Calculations on an O atom (bonded to 2 In and 1 Zn; to 3 In and 1 Zn without the defect; 3.89 Å from the defect) at interstitial H (charge +1; as a hydroxyl; nearest metals In at 2.6 Å, In at 2.7 Å, In at 2.8 Å, Ga at 2.8 Å and In at 2.9 Å) in amorphous mixed oxide of indium, gallium and zinc in the atomic proportions 3:1:2 with HSE06 on r2SCAN geometries (remark: such values missed their lab check; a learned potential made the glass) yield a ¹⁷O quadrupole coupling constant (C_Q) of 4.32 MHz. Calculations on a substrate-free ZrO2 film 8 cation layers thick, cut parallel to the (-111) plane of the monoclinic P21/c crystal (clean surface) with one-shot HSE06 on r2SCAN+rVV10 orbitals and geometries (remark: not checked against measurements; the k-mesh can miss a band edge) yield an electron affinity from the bulk CBM, averaged over both surfaces of 2.59 eV. Calculations on a hole-induced peroxide defect (self-trapped holes, net charge +2) in amorphous In-Ga-Zn oxide of atomic ratio In:Ga:Zn = 3:1:1 with r²SCAN (remark: a learned potential made the glass; not checked against measurements, and a related check on crystals missed) yield a standard deviation of the (+2/0) charge transition level across sites at the top of the valence band of 0.15 eV and a std. dev. over VBM sites of the (+2/0) CTL above the VBM of 0.08 eV. With LAK on r2SCAN geometries, we obtain for an O atom (bonded to 2 In, 1 Ga and 1 Zn; 3.49 Å from the defect) at interstitial H (charge +1; as a hydroxyl; nearest metals Ga at 2.5 Å, In at 2.7 Å, In at 2.7 Å, In at 2.8 Å and Zn at 3.1 Å) in amorphous InGaZnO4 of low density (5.53 g/cm³) (remark: such values missed their lab check; a learned potential made the glass) a ¹⁷O quadrupole coupling constant (C_Q) of 2.65 MHz. With optB88-vdW//rev-vdW-DF2, we obtain for the reaction N2H4* → NH2NH* + H* on Ru(0001) precovered with 1.9 (EtCp) per nm² (1.59 nm² cell) (remark: the same calculation in rev-vdW-DF2 missed its lab check on clean surfaces' barriers; any barrier to entering the layer is left out) a TS energy vs. gas-phase reactant of -0.25 eV. With r2SCAN+rVV10, we obtain for wurtzite-type GaN with calcium substituted on 25% and titanium on 25% of the cation sites (fully relaxed, single Ga24Ca12Ti12N48 SQS) a (Z*11 + Z*22)/2 of N, mean, with axis 3 along c of -2.85 e and a mean Born dynamical charge of N along [0001] or [001] (c axis) of -2.92 e. Calculations on S on Si's site next to Se on Si's site in diamond cubic Si (space group Fd-3m) (charge +2, atom: Se with 3 Si at 2.40 to 2.41 Å, part of the defect) with PBEsol ΔSCF on r2SCAN geometries (remark: such values missed their lab check, which had only other elements; one k-point can split like atoms by about 0.3 eV; less sure, as charge may have moved towards the hole) yield a ΔEB(Se 3d) relative to Se_Si (q = 0) of 0.48 eV. Calculations on a Ga atom (bonded to 5 O; 2.85 Å from the defect) at an O vacancy holding two H (charge 0; as two H on metals; the missing O was bonded to 3 Ga; nearest metals Ga at 2.0 Å, Ga at 2.0 Å, Ga at 2.5 Å, Ga at 3.2 Å and Ga at 3.6 Å) in amorphous In-Ga oxide (In:Ga = 1:5) with r²SCAN (remark: such values missed their lab check; a learned potential made the glass; the sign means little, as η is near 1) yield a ⁷¹Ga quadrupolar coupling constant C_Q of 17.7 MHz and an EFG asymmetry parameter η of 0.99. Calculations on oxygen vacancy in amorphous In–Ga–Zn–O (In:Ga:Zn = 1:1:2) (realization no. 1 of the 162-atom cell) with HSE06 (remark: a learned potential made the glass; not checked against measurements; the RPA puts such levels lower in energy; corrected for the glass's own relaxation) yield a CTL (+2/0) depth from the CBM, most stable site at each charge of 0.09 eV. With scalar-relativistic r2SCAN, we obtain for the cobalt–antimony neutral-atom pair in isolation (lowest state identified, negative values mean the antimony end is negative) a dipole moment μ at an interatomic distance of 2.2 Å of -2.80 D. With r2SCAN on r2SCAN+rVV10 geometries, we obtain for an S atom (bonded to 2 H, and to Al of the surface; donating an H bond to O) of intact adsorbed H2S on bare, unpassivated amorphous Al2O3 (coverage 0.90 × 10¹⁴ cm⁻²) (remark: one small patch, and a learned potential made the glass; at best metastable, as a reacted form is lower) a ground-state Bader charge of S of -0.07 e, a Q_Bader of S (final state, incl. core-hole charge) of -0.12 e and an increase in the adsorbate's Bader electron population with the core hole (an overestimate of the charge transfer) of 0.20. With HSE06, we obtain for O-vacancy defect near the interface of an amorphous ZrO2 film on amorphous Al2O3 (mixed Al/Zr coordination (1 Al, 2 Zr), 0.1 Å inside a-Al2O3 from interface 1) (remark: one site in one model; one charge is only metastable; the glass itself may hold the carrier; this method missed its lab check; includes rebonding) a vertical CTL (-2 → -1) referenced to the VBM of a-ZrO2 of 4.34 eV, a Franck-Condon shift in the final state of the -2 → -1 charge transition of 0.75 eV and a mass-weighted distortion ΔQ (-1/-2) of 2.8 amu^½ Å. Calculations on the aqueous oxidation of the Si-Si bond of SiF-Si under the dimer of a nine-atom cage cut from Si(100) and capped with H (a cluster model of silicon) by H2O2 (explicit solvation by 3 extra waters, 1 molar etchant, oxidation in more than one elementary step) with ωB97M-V/SMD//B3LYP-D4 (remark: this method missed its lab check) yield a free energy of activation ΔG_act (25 °C, max. rise from reactants or any prior minimum) of 84.5 kJ mol⁻¹, a log10 of the Eyring rate constant per bond (s⁻¹) at 25 °C and 1 M etchant of -2.0 and a decimal logarithm of the second-order Eyring rate coefficient per bond in dm³ mol⁻¹ s⁻¹ at 25 °C and infinite dilution of -2.0. With harmonic transition-state theory on RPBE//rev-vdW-DF2, we obtain for SiClCH2CHCH2* → SiCH2CHCH2* + Cl* on the Si-terminated CoSi2(111) surface (remark: the saddle has no imaginary mode on a rigid slab) a base-10 logarithm of the forward reaction rate constant in s⁻¹ at 200 °C of 4.0, a base-10 logarithm of the forward reaction rate constant in s⁻¹ at 300 °C of 5.6, a base-10 logarithm of the forward reaction rate constant in s⁻¹ at 400 °C of 6.8 and a lg(k_rev/s⁻¹) at 300 °C, site-normalised, unit coverages of 3.2. With r2SCAN-D4/SMD//B3LYP-D4, we obtain for the aqueous cleavage of the Si-O bond of SiF-O at a corner of the cage Si4O6, whose other corners bear H (a cluster model of SiO2) by acid hydrolysis with H3O⁺ (3 further explicit waters, etchant at 1 mol/L, associative path) (remark: this method missed its lab check; probably too high, as the hydronium must stay beside the bond) a Gibbs free energy of association of the separated reactants into the reactant complex at 25 °C of 36.2 kJ mol⁻¹, a ΔG at 25 °C from the separated reactants to the first transition state (Si–O bond formation with hydrogen transfer) of 55.5 kJ mol⁻¹, a Gibbs free energy of the first intermediate (adduct) relative to the separated reactants at 25 °C of 48.7 kJ mol⁻¹, a ΔG(separated reactants → TS2) for Si–O bond formation with transfer of H at 25 °C of 59.7 kJ mol⁻¹, a Gibbs energy ΔG of the 2nd intermediate (addition complex) relative to the infinitely separated reactants at 25 °C of 45.6 kJ mol⁻¹ and a Gibbs free energy of TS3 (H transfer) relative to the separated reactants at 25 °C of 47.2 kJ mol⁻¹. With a collision-limit estimate on PBE0-D3(BJ), we obtain for the gas-phase reaction In(hmds)3 → In(hmds)2 + hmds (hmds: bis(trimethylsilyl)amido) (remark: not checked against measurements) a log10 of an upper bound on the high-pressure rate constant in s⁻¹ at 200 °C of -13.5, a log10 of an upper bound on the high-pressure rate constant in s⁻¹ at 300 °C of -7.0 and a log10 of an upper bound on the high-pressure rate constant in s⁻¹ at 400 °C of -2.5. With B2GP-PLYP-D3(BJ)//ωB97X-D3(BJ), we obtain for the gas-phase dissociative ionization e⁻ + Ir(allyl)(CO)2 → Ir(allyl)(CO) + CO⁺ + 2 e⁻ (remark: not checked against measurements) a thermodynamic energy threshold E_thr at 0 K of 16.64 eV. With r2SCAN+rVV10, we obtain for a VN(001)/P4mm-BaTiO3(001)/VN(001) capacitor under short-circuit boundary conditions (17 cation planes thick, ending in BaO, rock-salt VN strained to fit the film, abrupt single-domain model, planes counted from the interface that the polarization points away from) (remark: not checked against measurements) a layer-averaged cation Bader charge (cation layer 7) of 1.56 e, a layer-averaged cation Bader charge (cation layer 8) of 2.28 e, a layer-averaged cation Bader charge (cation layer 9) of 1.56 e, a layer-averaged cation Bader charge (cation layer 10) of 2.28 e, a layer-averaged cation Bader charge (cation layer 11) of 1.56 e and a layer-averaged cation Bader charge (cation layer 12) of 2.29 e. Calculations on orthorhombic lanthanum gallate (space group Pnma) with PBEsol yield a static relative permittivity (at 0 K) of 27.1. Calculations on an O atom (bonded to 1 In, 1 Ga and 2 Zn; 2.55 Å from the defect) at an O vacancy holding one H (charge +1; as H on metal; the missing O was bonded to 3 In and 1 Ga; nearest metals Ga at 1.8 Å, In at 2.2 Å, In at 2.3 Å, In at 2.3 Å and In at 3.4 Å) in amorphous In-Ga-Zn oxide (In:Ga:Zn = 5:1:3) with r²SCAN (remark: not checked against measurements; a learned potential made the glass; without the cell's charged background, about 0.2 eV higher per unit of positive charge; with the core hole its sign may differ) yield an O 1s BE shift (initial state only) vs. mean O BE of the defect-free film of 0.20 eV and an initial-state O 1s core-level shift (CLS) from the same atom's binding energy in the pristine structure of 0.29 eV. With a collision-limit estimate on ωB97M(2)//PBE0-D3(BJ) with Lindemann falloff, we obtain for the gas-phase reaction CH3CHCHCCH → CH2CHCHCCH + H (remark: not checked against measurements) a log k upper limit (base 10, k in s⁻¹) at 300 °C and 100 Pa N2 of -15.5. Calculations on the transition state of the gas-phase ligand exchange TiF4 + Zn(C2H5)2 → Ti(C2H5)F3 + Zn(C2H5)F (singlet path) with ωB97X-D3(BJ) yield a bond-breaking Ti···F distance of 1.86 Å, a Mayer bond order for the Ti-F bond being cleaved of 0.70, a bond-breaking Zn···C distance of 2.05 Å, a Mayer bond order for the Zn-C bond being cleaved of 0.61, a bond-forming Ti···C distance of 2.41 Å and a Mayer bond index for the forming Ti-C bond of 0.49. Calculations on polar orthorhombic (Pca21) HfO2 with Sr on 9.38% of the cation sites and compensating vacancies on 4.69% of the O sites (stress-free, one quasi-random Hf29Sr3O61 cell) with HSE06 on r2SCAN+rVV10 geometries (remark: not checked against measurements; the polar phase is strongly distorted) yield a theoretical band gap (counting any defect levels) of 5.48 eV. With rev-vdW-DF2//r2SCAN+rVV10, we obtain for the reaction [CO2]H* + RuO4 → [CO2]ORuO2(OH)* at a full inhibitor layer of HCOOH (bound by HCOOH + OH* → CHO2* + H2O; 4.1 per nm²), less one molecule per cell, on a-SiO2 with an OH site density of 4.1 sites/nm² (in-plane cell area 1.45 nm²) (remark: not checked against measurements; one patch of a glass that a learned potential made; the reference layer relaxed to a lower form; the slab has a lower form) an ETS − E(separated reactants) of 0.28 eV, a reaction barrier from the adsorbed state of 0.77 eV and a reaction energy with the products still adsorbed, referenced to the separated reactants of -1.36 eV. Calculations on a single S-for-Si substitution 0.6 Å beneath the terminating Ni layer of δ-Ni2Si(100) (lattice parameters b < a < c, S moves off the lattice site on relaxation) with BEEF-vdW on rescaled rev-vdW-DF2 geometries (remark: the same calculation in rev-vdW-DF2 missed its lab check on pure metals) yield an energy of segregation from the corresponding site 3.5 Å deep to this site (negative if favorable) of -2.17 eV. With r2SCAN+rVV10, we obtain for one HCl molecule in Si27C18O45H54 model of organosilicate glass (SiCOH) with a methyl-to-silicon ratio of 2:3 (static structure, most stable location in one simulation box, center-to-nearest-atom distance in undisturbed glass: 2.93 Å, shortest contact: H···O 1.85 Å) (remark: the glass is a bond-switching model) a harmonic vibrational frequency of the guest's highest mode with the glass atoms frozen of 2600 cm-1, a 2nd highest harmonic vibrational wavenumber of the guest in the rigid glass of 540 cm-1, an ω_harm of the guest (3rd highest mode, fixed host) of 430 cm-1, a 4th highest harmonic normal-mode frequency of the gas species with the glass network fixed of 100 cm-1, a 5th highest harmonic normal-mode frequency of the gas species with the glass network fixed of 50 cm-1 and a 6th highest harmonic normal-mode frequency of the gas species with the glass network fixed of 40 cm-1. Calculations on the gas-phase ion-pair formation e⁻ + SnCl3(dmae) → SnCl2(dmae)⁺ + Cl⁻ + e⁻ (dmae: 2-dimethylaminoethoxo) with ωB97M-V//ωB97X-D3(BJ) (remark: not checked against measurements) yield a thermodynamic energy threshold E_thr at 0 K of 6.52 eV. Calculations on an O atom (bonded to 2 In and 1 Ga at 1.80 to 2.19 Å) in amorphous ternary oxide containing indium and gallium in a mole ratio of 2 to 1 (defect-free, melt-quenched sample 1) with r2SCAN with semicore states (remark: such values missed their lab check; a learned potential made the glass) yield a ¹⁷O quadrupole coupling constant (C_Q) of 5.04 MHz. Calculations on boron-doped Al0.67Sc0.33N, hexagonal BN-like polymorph with planarity enforced, 16.7% cation-site doping (fully relaxed, single Al24Sc16B8N48 SQS) with r2SCAN+rVV10 yield a mean Bader charge on Al atoms of 2.50 e, a mean Bader charge on Sc atoms of 1.89 e, a mean Bader charge on B atoms of 2.23 e and a mean Bader charge on N atoms of -2.25 e. Calculations on the scission of the Si-N bond of Si(OH)3-NHSiH3 (a Si3N4 model cluster) by NH2O⁻ in aqueous solution (microsolvated by 3 extra waters, 1 mol/L etchant, associative route) with r2SCAN-D4/SMD//B3LYP-D4 (remark: this method missed its lab check; in ωB97M-V/SMD it lies below a neighboring minimum, so is no barrier from that side) yield a Gibbs free energy of TS3 (Si-N bond cleavage and H transfer) relative to the separated reactants at 25 °C of 21.1 kJ mol⁻¹. Calculations on the reaction Al* + 3 F* + 3 HCl(g) → Al vacancy + AlCl3(g) + 3 HF(g) at a top Al atom (originally bonded to 4 F and 2 O) on amorphous AlOF (in a rebuilt form of the surface, 1.39 nm² cell) with RPBE//r2SCAN+rVV10 (remark: r2SCAN+rVV10 missed its lab check on which materials etch; one site of one small amorphous model) yield a ΔE_overall per atom removed of 3.66 eV. Calculations on Sb on N's site in β-Si3N4 (space group P63/m) (on the N site with 3 Si neighbours at a mean 1.74 Å, net spin 1 μB at charge -1 and 0 μB at charge -2, in a metastable form at charge -2) with HSE06 (remark: it has rearranged away from the named sites; one charge is never the lowest (negative U); such values missed their lab check) yield a relaxation energy in charge state -1, from the equilibrium geometry of charge state -2 of 1.60 eV, a Huang–Rhys factor S for relaxation in charge state -1 from the geometry of charge state -2 of 29, an effective phonon energy ħΩ in charge state -1, along the -1/-2 configuration coordinate of 51 meV, a relaxation energy in charge state -2, from the equilibrium geometry of charge state -1 of 1.40 eV, a Huang–Rhys factor S for relaxation in charge state -2 from the geometry of charge state -1 of 22 and an effective phonon energy ħΩ in charge state -2, along the -1/-2 configuration coordinate of 59 meV.